Relaxed structures from a DFT study of ZnEt2 adsorbed on InP(100)-(2×2), ending in P dimers with one H each

They can include metastable forms and reference structures, such as a clean host or a free molecule. Learned potentials proposed many of the starting structures, and made any amorphous part.

A slab (C4H18In32P40Zn), relaxed in r2SCAN+rVV10 with the first 36 atoms held:
95
Lattice="11.7716 0 0 0 11.7716 0 0 0 38" pbc="T T F"
H 9.888 3.954 5
H 4.827 4.875 5
H 4.002 9.84 5
H 10.713 10.761 5
P 0.841 0.858 5.992
P 7.988 2.084 5.992
P 6.727 6.744 5.992
P 2.102 7.97 5.992
P 9.548 3.659 6.342
P 5.167 5.169 6.342
P 3.662 9.545 6.342
P 11.052 11.055 6.342
In 8.865 0.208 7.516
In 11.735 2.735 7.516
In 6.096 2.969 7.502
In 8.619 5.86 7.502
In 2.979 6.093 7.516
In 5.849 8.621 7.516
In 0.21 8.854 7.502
In 2.733 11.746 7.502
P 4.414 1.472 8.81
P 10.3 7.357 8.81
P 1.472 4.414 8.851
P 7.357 10.3 8.851
P 7.357 4.414 9.139
P 1.472 10.3 9.139
P 10.3 1.472 9.177
P 4.414 7.357 9.177
In 0 0 10.48
In 5.886 0 10.48
In 2.943 2.943 10.48
In 8.829 2.943 10.48
In 0 5.886 10.48
In 5.886 5.886 10.48
In 2.943 8.829 10.48
In 8.829 8.829 10.48
P 4.47 4.342 11.945
P 10.246 4.484 11.949
P 10.353 10.232 11.941
P 4.361 10.371 11.949
P 1.542 1.419 11.955
P 7.286 1.526 11.961
P 7.426 7.304 11.955
P 1.402 7.411 11.956
In 2.937 5.864 13.244
In 8.823 11.75 13.248
In 0.007 2.961 13.251
In 5.898 8.852 13.25
In 2.968 0.012 13.59
In 5.857 2.938 13.597
In 8.851 5.895 13.589
In 11.743 8.826 13.582
P 10.311 1.458 14.619
P 4.417 7.354 14.612
P 1.476 4.413 14.661
P 7.372 10.291 14.667
P 7.354 4.418 15.138
P 1.466 10.304 15.122
P 4.411 1.475 15.189
P 10.297 7.364 15.169
In 8.899 2.689 16.328
In 5.817 6.146 16.348
In 3.017 8.598 16.324
In 11.71 0.243 16.363
In 2.682 3.009 16.389
In 0.234 5.819 16.363
In 8.586 8.888 16.401
In 6.143 11.705 16.368
P 11.04 3.661 17.517
P 3.661 5.18 17.542
P 5.162 9.549 17.518
P 9.55 11.063 17.546
P 7.991 0.861 17.884
P 0.822 2.099 17.902
P 2.094 6.758 17.857
P 6.714 7.984 17.9
H 2.024 10.336 18.332
H 10.269 6.858 18.352
H 10.68 3.979 18.847
H 4.814 9.876 18.849
H 3.991 4.888 18.887
H 9.884 10.764 18.889
Zn 0.205 8.658 19.053
C 10.507 7.4 19.276
C 1.469 10.125 19.255
H 9.601 7.972 19.514
H 0.903 11.041 19.465
H 11.701 5.813 20.191
H 3.032 8.936 20.215
C 10.808 6.406 20.405
C 2.445 9.839 20.402
H 9.98 5.709 20.571
H 3.149 10.664 20.558
H 1.92 9.689 21.348
H 10.985 6.918 21.354

A slab (C4H18In32P40Zn), relaxed in r2SCAN+rVV10 with the first 36 atoms held:
95
Lattice="11.7716 0 0 0 11.7716 0 0 0 38" pbc="T T F"
H 9.888 3.954 5
H 4.827 4.875 5
H 4.002 9.84 5
H 10.713 10.761 5
P 0.841 0.858 5.992
P 7.988 2.084 5.992
P 6.727 6.744 5.992
P 2.102 7.97 5.992
P 9.548 3.659 6.342
P 5.167 5.169 6.342
P 3.662 9.545 6.342
P 11.052 11.055 6.342
In 8.865 0.208 7.516
In 11.735 2.735 7.516
In 6.096 2.969 7.502
In 8.619 5.86 7.502
In 2.979 6.093 7.516
In 5.849 8.621 7.516
In 0.21 8.854 7.502
In 2.733 11.746 7.502
P 4.414 1.472 8.81
P 10.3 7.357 8.81
P 1.472 4.414 8.851
P 7.357 10.3 8.851
P 7.357 4.414 9.139
P 1.472 10.3 9.139
P 10.3 1.472 9.177
P 4.414 7.357 9.177
In 0 0 10.48
In 5.886 0 10.48
In 2.943 2.943 10.48
In 8.829 2.943 10.48
In 0 5.886 10.48
In 5.886 5.886 10.48
In 2.943 8.829 10.48
In 8.829 8.829 10.48
P 4.47 4.342 11.948
P 10.246 4.483 11.946
P 10.353 10.232 11.946
P 4.362 10.372 11.945
P 1.542 1.419 11.955
P 7.284 1.527 11.96
P 7.428 7.302 11.955
P 1.401 7.41 11.957
In 0.01 2.965 13.248
In 2.934 5.864 13.248
In 5.894 8.848 13.244
In 8.821 11.755 13.248
In 2.979 0.019 13.587
In 5.857 2.935 13.6
In 8.845 5.881 13.589
In 11.743 8.823 13.588
P 10.297 1.478 14.617
P 4.418 7.355 14.61
P 1.482 4.403 14.666
P 7.364 10.293 14.661
P 7.347 4.413 15.148
P 1.48 10.309 15.112
P 4.412 1.477 15.199
P 10.294 7.347 15.165
In 11.728 0.259 16.321
In 8.908 2.712 16.346
In 3.009 8.591 16.32
In 2.7 3.026 16.418
In 0.246 5.823 16.358
In 5.794 6.127 16.357
In 8.571 8.864 16.371
In 6.124 11.684 16.368
P 11.054 3.662 17.537
P 3.623 5.221 17.547
P 5.159 9.536 17.534
P 9.62 10.994 17.495
P 8.056 0.789 17.836
P 0.829 2.086 17.9
H 5.745 2.863 17.925
P 2.067 6.787 17.867
P 6.713 7.966 17.89
H 9.956 10.705 18.838
H 10.705 3.979 18.871
H 3.959 4.948 18.89
H 4.822 9.855 18.871
C 5.837 2.882 19.021
H 7.798 3.848 19.061
H 6.465 5 19.122
H 4.828 3.069 19.407
C 6.786 4.003 19.453
Zn 6.39 1.143 19.766
H 7.621 9.986 19.912
H 6.882 4.058 20.54
C 7.625 10.476 20.89
H 5.502 10.894 20.983
H 8.583 10.995 20.983
C 6.45 11.442 21.039
H 7.612 9.681 21.643
H 6.457 0.117 22.041

A slab (C4H18In32P40Zn), relaxed in r2SCAN+rVV10 with the first 36 atoms held:
95
Lattice="11.7716 0 0 0 11.7716 0 0 0 38" pbc="T T F"
H 9.888 3.954 5
H 4.827 4.875 5
H 4.002 9.84 5
H 10.713 10.761 5
P 0.841 0.858 5.992
P 7.988 2.084 5.992
P 6.727 6.744 5.992
P 2.102 7.97 5.992
P 9.548 3.659 6.342
P 5.167 5.169 6.342
P 3.662 9.545 6.342
P 11.052 11.055 6.342
In 8.865 0.208 7.516
In 11.735 2.735 7.516
In 6.096 2.969 7.502
In 8.619 5.86 7.502
In 2.979 6.093 7.516
In 5.849 8.621 7.516
In 0.21 8.854 7.502
In 2.733 11.746 7.502
P 4.414 1.472 8.81
P 10.3 7.357 8.81
P 1.472 4.414 8.851
P 7.357 10.3 8.851
P 7.357 4.414 9.139
P 1.472 10.3 9.139
P 10.3 1.472 9.177
P 4.414 7.357 9.177
In 0 0 10.48
In 5.886 0 10.48
In 2.943 2.943 10.48
In 8.829 2.943 10.48
In 0 5.886 10.48
In 5.886 5.886 10.48
In 2.943 8.829 10.48
In 8.829 8.829 10.48
P 4.471 4.342 11.944
P 10.245 4.486 11.947
P 4.364 10.366 11.944
P 1.543 1.416 11.957
P 7.291 1.523 11.953
P 7.429 7.304 11.961
P 1.4 7.412 11.955
P 10.352 10.23 11.95
In 0.008 2.963 13.244
In 2.938 5.867 13.24
In 5.902 8.856 13.255
In 8.812 11.744 13.254
In 2.976 0.005 13.584
In 5.865 2.933 13.585
In 8.856 5.891 13.597
In 11.743 8.817 13.591
P 10.297 1.472 14.61
P 4.42 7.354 14.608
P 1.467 4.424 14.655
P 7.332 10.326 14.685
P 7.359 4.407 15.136
P 1.483 10.29 15.125
P 4.426 1.465 15.166
P 10.298 7.36 15.19
In 11.69 0.215 16.311
In 8.895 2.683 16.346
In 2.721 3.014 16.339
In 5.821 6.134 16.336
In 3.024 8.572 16.338
In 0.259 5.826 16.384
In 8.561 8.897 16.372
In 6.114 11.72 16.443
P 11.043 3.665 17.532
P 3.666 5.174 17.53
P 5.159 9.53 17.547
P 9.555 11.05 17.531
P 0.83 2.089 17.82
P 8.013 0.853 17.913
P 2.114 6.742 17.893
P 6.719 7.964 17.892
H 3.667 0.482 18.439
H 4.792 1.834 18.471
H 10.728 3.95 18.882
H 4.015 4.86 18.867
H 4.794 9.812 18.884
H 9.921 10.738 18.862
C 4.087 1.261 19.093
Zn 2.667 2.488 19.708
H 5.684 0.012 19.954
H 1.403 4.621 20.136
C 4.837 0.632 20.271
H 11.571 2.727 20.799
C 1.708 3.795 20.791
H 4.178 0.002 20.874
H 5.245 1.396 20.937
C 0.482 3.213 21.501
H 2.391 4.237 21.524
H 11.68 3.98 22.032
H 0.763 2.457 22.238
